compound	case	functional	remark	result
gaseous BHFCl⁻	doublet, anion of: chlorofluoroborane	ωB97X-D3(BJ)	the ion is at best metastable	Hirshfeld spin population on the F atom 0.08; Hirshfeld spin population on the Cl atom 0.11
gaseous BHFCl⁺	doublet, cation of: chlorofluoroborane	ωB97X-D3(BJ)	-	Hirshfeld spin population on the F atom 0.05; Hirshfeld spin population on the Cl atom 0.56
gaseous MoOFCl⁺	doublet, cation of: chlorofluorooxomolybdenum	ωB97X-D3(BJ)	-	Hirshfeld spin population on the F atom 0.05; Hirshfeld spin population on the Cl atom 0.05
gaseous CFClBrI⁺	doublet, cation of: bromochlorofluoroiodomethane	ωB97X-D3(BJ)	-	Hirshfeld spin population on the F atom 0.00; Hirshfeld spin population on the Cl atom 0.00; Hirshfeld spin population on the Br atom 0.33; Hirshfeld spin population on the I atom 0.65
gaseous AlHFCl⁺	doublet, cation of: chlorofluorohydridoaluminium	ωB97X-D3(BJ)	-	Hirshfeld spin population on the F atom 0.01; Hirshfeld spin population on the Cl atom 0.42
gaseous SiH2FBr⁻	doublet, anion of: bromofluorosilane	ωB97X-D3(BJ)	-	Hirshfeld spin population on the F atom 0.09; Hirshfeld spin population on the Br atom 0.18